Computed values

An isolated sheet of LiCuHf2Se5 (space group Cmcm) (2-layer-thick film) was studied in PBE+D3(BJ), where its EA equals 4.24 eV. A sheet of WSeTe (space group P63mc) (1 layer) was studied in HSE03 (remark: doubtful: the step to a band edge, which was taken from another method's bands, may not hold here), where its EA equals 3.17 eV. The (100) facet of ordered Al0.5Ga0.5N (space group P-4m2) (11.0 Å slab) was studied in GGA-PBEsol, where its EA equals 3.69 eV. The (100) facet of hafnium oxide (space group P42/nmc) (14.4 Å slab) was studied in vdW-DF-cx, where its EA equals 1.98 eV. Experimentally, HfO2 (phase not stated) has an electron affinity of 2.7 eV. Within HSE06@PBE, the (110) facet of ordered Ge0.5Si0.5C (space group I-42d) (hydrogen-terminated film, 6.4 Å thick) is found to have an EA of 1.98 eV. Within GGA-PBE, the (11-20) facet of ordered Sn0.25Si0.75 (space group R3m) (hydrogen-terminated film, 12.2 Å thick) is found to have an EA of 3.63 eV. Within PBE0@PBE, the (010) facet of ordered ZnS0.75Se0.25 (space group Cm) (5.8 Å slab) is found to have an EA of 2.75 eV. The (0001) facet of Sr3CrN3 (space group P63/m) (10.4 Å slab) was studied in GGA-PBEsol, where its EA equals 2.26 eV. An isolated sheet of ordered InSe0.5S0.5 (space group Cm) (2-layer-thick film) was studied in PBEsol+D3(BJ), where its EA equals 3.75 eV. Within r²SCAN+rVV10, an isolated sheet of BiSb3Te6 (space group Cm) (2-layer-thick film) is found to have an EA of 4.31 eV. Within HSE06@PBE, the (11-20) surface of MgZnO2 (space group P3m1) (8.2 Å film) is found to have an EA of 3.31 eV. The (010) facet of ordered Na0.5Li0.5AlO2 (space group C2/m) (4.3 Å slab) was studied in GGA-PBE, where its EA equals 2.48 eV.